First-principles data

Task: estimate the ωB97M-V//r²SCAN+rVV10 result for the reaction Co(CO)3(NO) → Co(CO)2(NO)* + CO at a full inhibitor layer of (dimethylamino)trimethylsilane (bound by SiMe3(NMe2) + H* → SiC3H9* + C2H7N; 2.8 per nm²), less one molecule per cell, on a-SiO2 (4.1 OH/nm²) (A = 1.45 nm² per cell) (remark: not checked against measurements; from a constrained structure, not a true saddle; its electronic state is in doubt; one patch of a glass that a learned potential made; the slab has a lower form).
Answer: transition-state energy (relative to the separated reactants) 0.56 eV, activation barrier (from the adsorbed state) 1.18 eV and shift of the transition-state energy by the inhibitor (inhibited less uninhibited surface, each at its best site) 0.15 eV

Task: estimate the r²SCAN+rVV10 result for the reaction [C4H9S]* + Mo(MeCp)(CO)2(NO) → MeCp* + [C4H9S]Mo(CO)2(NO) (Mo(MeCp)(CO)2(NO) = dicarbonyl(methylcyclopentadienyl)(nitrosyl)molybdenum) at a full inhibitor layer of butanethiol (bound by BuSH → C4H9S* + ½ H2; 6.1 per nm²), less one molecule per cell, on clean tungsten (110) surface (A = 1.48 nm² per cell) (remark: not checked against measurements; from a constrained structure, not a true saddle; the reference layer relaxed to a lower form).
Answer: transition-state energy (relative to the separated reactants) 2.35 eV and activation barrier (from the adsorbed state) 3.00 eV

Task: estimate the rev-vdW-DF2//r²SCAN+rVV10 result for the reaction [C4H10O3Si]* + Ru(tmm)(CO)3 → [C4H10O3Si]Ru(tmm)(CO)2* + CO (Ru(tmm)(CO)3 = tricarbonyl(trimethylenemethane)ruthenium) at a full inhibitor layer of butyltrihydroxysilane (bound by Si(nBu)(OH)3 → SiC4H11O3* + ½ H2; 5.4 per nm²), less one molecule per cell, on clean copper (111) surface (A = 1.48 nm² per cell) (remark: not checked against measurements; a lower path may exist; from a constrained structure, not a true saddle; the reference layer relaxed to a lower form).
Answer: transition-state energy (relative to the separated reactants) 3.80 eV and activation barrier (from the adsorbed state) 4.12 eV

Q: What does HSE06-D3(BJ)//r²SCAN+rVV10 give for the reaction Ru(tmm)(CO)3 → Ru(tmm)(CO)2* + CO (Ru(tmm)(CO)3 = tricarbonyl(trimethylenemethane)ruthenium) at a full inhibitor layer of butylphosphonic acid (bound by BuPO3H2 + OH* → PC4H10O3* + H2O; 3.4 per nm²) on amorphous MoO3 with an OH density of 4.1 nm⁻², as a model of native Mo oxide (A = 1.46 nm² per cell) (remark: not checked against measurements; from a constrained structure, not a true saddle; one patch of a glass that a learned potential made)?
A: The transition-state energy (relative to the separated reactants) is 1.99 eV, the activation barrier (from the adsorbed state) is 2.51 eV and the shift of the transition-state energy by the inhibitor (inhibited less uninhibited surface, each at its best site) is 0.96 eV.

Task: estimate the ωB97M-V//r²SCAN+rVV10 result for the reaction Ru(tmm)(CO)3 → Ru(tmm)(CO)2* + CO (Ru(tmm)(CO)3 = tricarbonyl(trimethylenemethane)ruthenium) at a full inhibitor layer of aniline (bound by aniline → C6H6N* + H*; 1.7 per nm²), less one molecule per cell, on clean, unfunctionalized surface of amorphous HfO2 (A = 1.19 nm² per cell) (remark: not checked against measurements; one patch of a glass that a learned potential made; the reference layer relaxed to a lower form).
Answer: transition-state energy (relative to the separated reactants) -0.01 eV, activation barrier (from the adsorbed state) 1.12 eV, shift of the transition-state energy by the inhibitor (inhibited less uninhibited surface, each at its best site) -0.15 eV, reaction energy (from the separated reactants to the adsorbed products) -0.44 eV and reaction energy (from the separated reactants to the separated products) -0.02 eV

Q: What does optB88-vdW//r²SCAN+rVV10 give for the reaction [C3H5O]* + Ru(tmm)(CO)3 → [C3H5O]Ru(tmm)(CO)2* + CO (Ru(tmm)(CO)3 = tricarbonyl(trimethylenemethane)ruthenium) at a full inhibitor layer of acetone (bound by acetone → C3H5O* + ½ H2; 4.4 per nm²) on clean ruthenium (0001) surface (A = 1.57 nm² per cell) (remark: not checked against measurements; from a constrained structure, not a true saddle)?
A: The transition-state energy (relative to the separated reactants) is 1.41 eV and the activation barrier (from the adsorbed state) is 2.25 eV.

Task: estimate the rev-vdW-DF2//r²SCAN+rVV10 result for the reaction C4H9O3P* + H* + H2O → BuPO3H2 + OH* at a full inhibitor layer of butylphosphonic acid (bound by BuPO3H2 → PC4H10O3* + H*; 2.8 per nm²) on wurtzite CoO(0001) with 5.7 bridging OH per nm² (a model of cobalt's native oxide) (1.40 nm² cell) (remark: r2SCAN+rVV10 missed its lab check on layers' densities and losses; a higher saddle may lie on the way; an unconfirmed saddle; this method nearly closes the oxide's gap).
Answer: transition-state energy (relative to the separated reactants) 0.75 eV

Q: What does optB88-vdW//r²SCAN+rVV10 give for the reaction Ru(acac)2(CO)2 → Ru(acac)(CO)2* + acac* (Ru(acac)2(CO)2 = bis(acetylacetonato)dicarbonylruthenium) on clean cobalt (0001) surface (A = 1.47 nm² per cell) (remark: r2SCAN+rVV10 missed its lab check on barriers; a higher saddle may lie on the way)?
A: The transition-state energy (relative to the separated reactants) is -0.89 eV.

Task: estimate the r²SCAN+rVV10 result for the reaction Ru(tmm)(CO)3 → C7H5O3Ru* + H* (by C-H scission; Ru(tmm)(CO)3 = tricarbonyl(trimethylenemethane)ruthenium) at a full inhibitor layer of aniline (bound by aniline → C6H6N* + ½ H2; 3.0 per nm²) on clean rhodium (111) surface (A = 0.99 nm² per cell) (remark: not checked against measurements; r2SCAN+rVV10's magnetism here may be an artefact).
Answer: transition-state energy (relative to the separated reactants) 1.16 eV, activation barrier (from the adsorbed state) 1.96 eV, shift of the transition-state energy by the inhibitor (inhibited less uninhibited surface, each at its best site) 4.68 eV and reaction energy (from the separated reactants to the adsorbed products) 0.72 eV

Task: estimate the optB88-vdW//r²SCAN+rVV10 result for the reaction Ru(acac)2(CO)2 → C12H13O6Ru* + H* (by C-H scission, with the H going to the surface's N; Ru(acac)2(CO)2 = bis(acetylacetonato)dicarbonylruthenium) on clean (100)-oriented TiN surface (A = 1.78 nm² per cell) (remark: r2SCAN+rVV10 missed its lab check on barriers).
Answer: transition-state energy (relative to the separated reactants) -1.89 eV

Q: What does r²SCAN+rVV10 give for the reaction [C7H5O2]* + Hf(NMe2)4 → NMe2* + [C7H5O2]Hf(NMe2)3 (Hf(NMe2)4 = tetrakis(dimethylamido)hafnium) at a full inhibitor layer of benzoic acid (bound by PhCOOH + NH2* → C7H5O2* + NH3; 4.3 per nm²), less one molecule per cell, on amorphous Si3N4 with 4.3×10¹⁴ cm⁻² NH2 and 4.3×10¹⁴ cm⁻² NH (A = 1.16 nm² per cell) (remark: not checked against measurements; from a constrained structure, not a true saddle; its edge-sharing tetrahedra may be unusually reactive; one patch of a glass that a learned potential made; the slab has a lower form)?
A: The transition-state energy (relative to the separated reactants) is 3.57 eV and the activation barrier (from the adsorbed state) is 4.29 eV.

Task: estimate the rev-vdW-DF2//r²SCAN+rVV10 result for the reaction Mo(CO)6 → Mo(CO)5* + CO at a full inhibitor layer of octylphosphonic acid (bound by OctPO3H2 → OctPO3H2*; 4.5 per nm²), less one molecule per cell, on a-Al2O3 (7.2 OH/nm²) (A = 1.11 nm² per cell) (remark: not checked against measurements; a higher saddle may lie on the way; an unconfirmed saddle; one patch of a glass that a learned potential made; the reference layer relaxed to a lower form; the slab has a lower form).
Answer: transition-state energy (relative to the separated reactants) 2.09 eV and activation barrier (from the adsorbed state) 2.60 eV